Computed values

Crystal  Symmetry  Theory  Calculated band-gap energy [eV]
CaNbF6  R-3m  r2SCAN meta-GGA  0.69
Ca3Mo2O7  Cmc21  HSE06 hybrid DFT  1.62
Mg2Ni6B  Fm-3m  r2SCAN meta-GGA  0.00
BiV5O10  P1  r²SCAN+U  0.13
MgScO(BO3)  Pmc2_1  HSE06 hybrid DFT  5.29
Fe13Ga3  Amm2  r2SCAN meta-GGA  0.00
V5Si3N  P63/mcm  r2SCAN meta-GGA  0.00
CaBe2P2  P-3m1  HSE06 hybrid DFT  1.38
Mg2Sc3CrS8  R-3m  HSE06 hybrid DFT  2.60
ordered InSb0.5P0.5  I-42d  HSE06 hybrid DFT  0.76
GdHfF7  P21  HSE06 hybrid DFT  9.25
LaZn2PN4  I-42m  r²SCAN+rVV10  2.31
tetragonal CsN3  -  r2SCAN meta-GGA  4.65
Cs3OCl  P63/mmc  HSE06 hybrid DFT  3.03
BSe2  P2_1/c  HSE06 hybrid DFT  2.61
AlSb2Se2Cl4  P-1  HSE06 hybrid DFT  1.73